DFT results

dried amorphous SiO2 with 1.4 × 10¹⁴ free OH/cm² and strained, exposed surface Si, PH3 adsorbed, 1.45 nm² cell, gas at 10 Pa / transition-state theory on optB88-vdW//r2SCAN+rVV10 (remark: not checked against measurements; one patch of a glass that a learned potential made; the slab has a lower form) / base-10 logarithm of the equilibrium fractional coverage of the intact adsorbate at 250 °C, without reactions -5.7